compound, symmetry, system, functional, remark, result
HgTe3Zn2, Cc, Cu at an interstitial site (Cu_i), r2SCAN+rVV10, may include the filling of a band, binding energy of one added Cu atom -1.93 eV
Mg3Zn12GeF32, C2, -, r2SCAN meta-GGA, -, electronic permittivity by r2SCAN 2.45
ordered NiGe0.5Si1.5, P-4m2, -, r2SCAN meta-GGA, -, bulk modulus 150 GPa
La2O6W, P212121, -, r2SCAN+U, -, shear modulus 34 GPa; Young's modulus 92 GPa